First-principles data

cubic LiCaCoH6(110) slab [F-43m], t_film = 4.7 Å by GGA-PBEsol => ionization energy 4.66 eV
trigonal Ba2CdZnO2S2(11-20) slab [P3m1], t_film = 6.1 Å by GGA-PBEsol => ionization energy 4.56 eV
Tl2HfSe3 [P21/m], sheet, 1 layer by r²SCAN+rVV10 => ionization energy 4.25 eV
tetragonal Pb4SSe2Te(110) slab [P4/mmm], t_film = 9.2 Å by HSE => ionization energy 4.49 eV
tetragonal ordered Rb0.5Li0.5Cl(100) slab [P4/nmm], t_film = 4.7 Å by r²SCAN+rVV10 => ionization energy 6.88 eV
monoclinic ordered W0.5Mo0.5O3 [Pm], two-dimensional (2D) nanosheet, 1L by GGA-PBEsol (remark: doubtful) => ionization energy 8.65 eV
trigonal ordered Ga0.75Al0.25As(11-20) slab [P3m1], t_film = 10.0 Å by r²SCAN => ionization energy 5.44 eV
2H-WTe2 [P6_3/mmc], two-dimensional (2D) nanosheet, 3L by DFT-LDA => ionization energy 4.89 eV
tetragonal ordered Ge0.6Si0.4(001) slab [I4_1/amd], hydrogen-terminated film, 7.0 Å thick by optPBE-vdW => ionization energy 5.21 eV
Ga2GeSe [I-42d], (110) surface, 6.1 Å film by vdW-DF-cx => ionization energy 4.74 eV
K2HgTe2 [C2/m], (010) surface, 7.0 Å film by r²SCAN => ionization energy 4.99 eV
tetragonal Li2RaSiS4(100) slab [I-42m], t_film = 16.5 Å by HSE => ionization energy 6.51 eV
trigonal InSnSe3 [P-31m], two-dimensional (2D) nanosheet, 1L by r²SCAN+rVV10 => ionization energy 5.96 eV
monoclinic LuHOSe(010) slab [P2_1/m], t_film = 7.8 Å by TASK => ionization energy 5.11 eV
MgZn3Te4, (11-20) film, about 11 Å thick, with S for the outermost Te by HISS => ionization energy 6.14 eV
In2NAs [Pmc21], (110) surface, 10.1 Å film by HSE => ionization energy 5.42 eV